Calculations on HfZrSn2Te8 (I-4m2) with MACE-MPA-0 (machine-learned potential) yield a formation energy from the elements of -0.3 eV per atom. With MACE-MPA-0 (machine-learned potential), we obtain for tetragonal MnPd intermetallic (P4/mmm) (remark: doubtful: it relaxed to a cell whose proportions differ from the given one's by over 8%) a formation energy from the elements of -0.2 eV per atom. With DFT (PBEsol), we obtain for tetragonal MgPt$_2$In intermetallic (P4/mmm) a formation energy from the elements of -0.7 eV per atom. With rVV10, we obtain for HfZrTiS6 (P3m1, No. 156) a formation energy from the elements of -1.6 eV per atom. Calculations on rhombohedral Li$_2$CdSnBr$_6$ (lithium cadmium tin bromide) (R3) with PET-MAD-S 1.6 (machine-learned potential) yield a formation energy from the elements of -1.3 eV per atom. Calculations on tetragonal La$_6$Pb$_3$O$_2$ (lanthanum lead oxide) (I4/mmm) with DFT (LDA) yield a formation energy from the elements of -1.5 eV per atom. With HSE06+D3(BJ), we obtain for rhombohedral Nb$_3$S$_5$Se (R3) a formation energy from the elements of -1.2 eV per atom. With vdW-DF-cx, we obtain for tetragonal In$_2$NiPdTi$_2$Zn$_2$ (P-4m2) a formation energy from the elements of -0.3 eV per atom. With SCAN+rVV10, we obtain for rock-salt PbS a formation energy from the elements of -0.6 eV per atom. In the lab, it shows a formation enthalpy of -98.3 kJ/mol, or -0.509 eV/atom (cubic, 298 K). With DFT (PBEsol), we obtain for orthorhombic ordered In$_{0.75}$Ga$_{0.25}$As (Amm2) a formation energy from the elements of -0.2 eV per atom. With rVV10, we obtain for rhombohedral ordered InP$_{0.875}$As$_{0.125}$ (R3m) (remark: doubtful: it includes the strain energy of another functional's geometry) a formation energy from the elements of -0.2 eV per atom. With optB88-vdW, we obtain for tetragonal Pt$_5$AlSn intermetallic (P4/mmm) a formation energy from the elements of -0.5 eV per atom. Calculations on MgGeSbAsO8 (Cm) with DFT (r2SCAN) yield a formation energy from the elements of -1.7 eV per atom. Calculations on La3Al (Pm-3m) with DFT (PBEsol) yield a formation energy from the elements of -0.2 eV per atom. Calculations on tetragonal AsO$_4$Ta (I4$_1$/a) with MACE-MPA-0+D3(BJ) (machine-learned potential) yield a formation energy from the elements of -2.1 eV per atom. Calculations on Al2Te2S (P1) with r2SCAN+D3(BJ) (remark: doubtful: it includes the strain energy of another functional's geometry) yield a formation energy from the elements of -0.7 eV per atom. With DFT (r2SCAN), we obtain for rhombohedral ordered Sc$_{0.5}$In$_{0.25}$Ga$_{0.25}$N (R3m) a formation energy from the elements of -1.1 eV per atom. With hybrid DFT (HSE06), we obtain for Ag3C3N3TeS2 (Cm) a formation energy from the elements of 0.3 eV per atom. Calculations on C49 Si$_2$Ti (Cmcm) with MS0 yield a formation energy from the elements of -0.4 eV per atom. When Si2Ti (orthorhombic, Fddd) is measured, the formation enthalpy is -42.9 kcal/mol. Calculations on monoclinic Br$_4$Cl$_2$InRbSn (C2) with WC yield a formation energy from the elements of -1.2 eV per atom. Calculations on Sc2Cu2S2TeSe (Cm) with SCAN (remark: doubtful: it includes the strain energy of another functional's geometry) yield a formation energy from the elements of -1.3 eV per atom. Calculations on trigonal ordered Zr$_{0.25}$Ti$_{0.75}$S$_{1.75}$Se$_{0.25}$ (P3m1) with vdW-DF3-opt1 yield a formation energy from the elements of -1.5 eV per atom. With MACE-MPA-0 (machine-learned potential), we obtain for orthorhombic ordered In$_{0.6}$Al$_{0.4}$P$_{0.6}$As$_{0.4}$ (Imm2) a formation energy from the elements of -0.4 eV per atom. Calculations on MgSnN2 (I41/amd) with RPA@r2SCAN yield a formation energy from the elements of -0.4 eV per atom. Calculations on monoclinic Al$_6$As$_2$P$_3$Sb (Cm) with r2SCAN+D3(BJ)-ATM yield a formation energy from the elements of -0.6 eV per atom. With r2SCAN+D3(BJ), we obtain for HfZrS4 (P2/m) a formation energy from the elements of -1.9 eV per atom. With DFT (PBEsol), we obtain for monoclinic Rb$_3$LaCl$_6$ (rubidium lanthanum chloride) (C2/m) a formation energy from the elements of -2.2 eV per atom. With DFT (r2SCAN), we obtain for rhombohedral ordered In$_{0.25}$Ga$_{0.75}$As$_{0.5}$Sb$_{0.5}$ (R3m) a formation energy from the elements of -0.3 eV per atom. With PET-OMat-S (machine-learned potential), we obtain for MgSc2N (P63/mmc) a formation energy from the elements of -1.0 eV per atom. Calculations on monoclinic Ba$_5$Se$_4$SrTe$_2$ (C2/m) with DFT (PBEsol) yield a formation energy from the elements of -2.0 eV per atom. With DFT (PBEsol), we obtain for monoclinic Zn$_2$Sn$_3$O$_8$ (zinc tin oxide) (C2/m) a formation energy from the elements of -1.6 eV per atom. Calculations on tetragonal Mn$_4$Al$_3$Si (manganese aluminum silicide) (P4/mmm) with DFT (PBEsol) yield a formation energy from the elements of -0.3 eV per atom.